Simulation summary

At the DFT-PBE level, orthorhombic In₂Ga₃P₄As in Imm2 (+1.6% biaxial strain in the (010) plane, other dimensions held) shows a harmonic average of the effective mass of holes over crystal directions of 0.087 m_e, an E(ε) − E(0) of 5.608 meV atom⁻¹ and a mean in-plane stress (negative in compression) of 2.404 GPa.
According to DFT-HSE06, trigonal In₅GaN₆ in P3m1 has a calculated minimum direct band gap of 0.733 eV.
According to MS2, monoclinic lutetium tantalate (LuTaO₄) in Pc (remark: doubtful: it includes the strain energy of another functional's geometry) has a relative energy vs. the P2/c polymorph of 32.67 meV atom⁻¹.
At the DFT-r2SCAN level, cubic MgTaO₃ in Pm-3m shows a D(E) averaged from about 0.2 eV below to about 0.2 eV above EF of 0.290 states/eV per atom.